Calculated properties

Calculations on palladium diantimonide (100) on a magnesium fluoride (100) substrate with r2SCAN+rVV10 yield a shortest nearest-neighbour distance across the interface of 2.81 Å and an interface dipole (ID) of -0.62 eV. With r2SCAN+rVV10, we obtain for copper germanium telluride (010) on a ruthenium diselenide (100) substrate a shortest nearest-neighbour distance across the interface of 2.36 Å and an interface dipole (ID) of -0.05 eV. Calculations on TiW(110) [bcc (110)] on a barium orthotitanate (10$\bar{1}$) substrate with r2SCAN+rVV10 yield a shortest nearest-neighbour distance across the interface of 2.01 Å and an interface dipole (ID) of 3.10 eV. Calculations on niobium monoboride (010) on an antimony selenide (100) substrate with r2SCAN+rVV10 yield a shortest nearest-neighbour distance across the interface of 2.37 Å and an interface dipole (ID) of -0.85 eV.